First-principles data

PBEsol predicts that cubic double perovskite strontium aluminum niobate ([110] axis strained by +1.6%, remaining dimensions unchanged) (remark: without LO-TO splitting) has a highest zone-center phonon frequency of 821 cm-1. r2SCAN gives dicobalt silicide (Fm-3m) (biaxially strained by -1% in the (001) plane) (remark: without LO-TO splitting) a highest zone-center phonon frequency of 441 cm-1. r2SCAN predicts that GaSbSi (P-3m1) (lattice parameters set to GaGeSb values) (remark: without LO-TO splitting) has a highest zone-center phonon frequency of 392 cm-1. r2SCAN gives ThCr2Si2-type Co2Si2Sr (biaxially strained by +1% in the (001) plane) (remark: without LO-TO splitting) a highest zone-center phonon frequency of 390 cm-1. r2SCAN gives NiPdV4 (Cmmm) (biaxially strained by +3% in the (001) plane) (remark: without LO-TO splitting) a highest zone-center phonon frequency of 289 cm-1. r2SCAN predicts that CsInW2O8 (P-3m1) (-3% biaxial strain in the (10-10) plane, other dimensions held) (remark: without LO-TO splitting) has a highest zone-center phonon frequency of 1038 cm-1. r2SCAN+rVV10 gives tungsten(V) oxytribromide (C2/m) (+2% [100] uniaxial strain) (remark: without LO-TO splitting) a highest zone-center phonon frequency of 535 cm-1. PET-MAD-S 1.6 (machine-learned potential) gives AlGa5InSb7 (R3m) (remark: without LO-TO splitting) a highest zone-center phonon frequency of 319 cm-1.